Simulation summary

[Boltzmann equation in PET-MAD, on a structure that the potential relaxed and DFT didn't] LiTl2CoF6 (P-3m1), temperature: 300: orientationally averaged κ_ph at T = 300 K from the BTE with MLIP force constants = 0.77 W/(m·K), BTE-calculated κ_latt in the direction of easiest heat flow at 300 K (ML interatomic potential) = 1.29 W/(m·K), lowest principal lattice thermal conductivity (LTC) at 300 K from a phonon BTE calculation with a machine learning potential (MLP) = 0.52 W/(m·K), ratio of κ_L along the most conductive direction to that along the least conductive at 300 K (Boltzmann transport, ML interatomic potential) = 2.48, average lattice thermal conductivity without isotope scattering at 300 K from the Boltzmann transport equation with a machine-learned interatomic potential = 0.78 W/(m·K), phonon ⟨Γ/ω⟩ at 300 K (MLIP, BTE) = 7.8 %